Computed values

compound  symmetry  method  conduction-band effective mass [m_0]
Mn$_3$Nd$_2$Sb$_4$S$_{12}$  P$\bar{1}$  r²SCAN  0.63
C$_8$H$_{20}$ClLiO$_8$  C2/c  r²SCAN+rVV10  1.70
KNaP3  Fmmm  r²SCAN  0.36
Rb3Dy3US8  R-3m  r²SCAN+rVV10  4.70
WZn$_2$CuO$_6$  P2$_1$/c  r²SCAN  4.20
SnZnP$_2$  P$\bar{4}$m2  r²SCAN  0.19
MnCu$_5$F$_{12}$  C2/m  r²SCAN+U  3.10
TlSe-type InGaSe2  I4/mcm  HSE06 with spin–orbit coupling  0.32
C7H7BrN2O  P21  r²SCAN+rVV10  2.70
Be$_2$(BO$_3$)(OH)·H$_2$O  P1  r²SCAN+rVV10  0.55
SmBiW2O9  Pnma  r²SCAN  1.50
Hg$_2$Ge$_2$AsP$_3$  C2  HSE06 with spin–orbit coupling  0.05
ZrTe$_2$Br$_2$  C2/m  r²SCAN+rVV10  0.32
YTlP$_2$S$_6$  P2$_1$  r²SCAN  1.50
BiYLi$_2$Te$_4$  P2/m  r²SCAN+rVV10  0.32
IrNa$_6$O$_6$  R$\bar{3}$  r²SCAN  6.90